Calculations on the Sc_Al defect 2.1 Å beneath the Al/Ni-terminated (110) surface of NiAl with rev-vdW-DF2 yield a signed vertical distance of Sc above the clean slab's top atoms of -2.03 Å, a Sc off-centering distance of 0.10 Å, a distance between Sc and the closest Ni atom of 2.48 Å, a distance between Sc and the closest Al atom of 2.90 Å, a q_Bader(Sc) of 1.33 e and a max. host atom displacement of 0.16 Å.
Calculations on substitutional Sc on one Si site 4.5 Å below the Si-terminated CoSi2(111) surface with rev-vdW-DF2 yield a signed vertical distance of Sc above the clean slab's top atoms of -4.41 Å, a Sc off-centering distance of 0.13 Å, a distance between Sc and the closest Co atom of 2.44 Å, a distance between Sc and the closest Si atom of 2.74 Å, a q_Bader(Sc) of 1.32 e and a max. host atom displacement of 0.31 Å.